TaBO<sub>4</sub> (I4<sub>1</sub>/amd), start: HSE06 by G0W0 from HSE06 -> lowest direct HSE06+G0W0 bandgap 6.08 eV, G0W0 offset of the lowest direct gap above the band gap (HSE06 starting point) 0.04 eV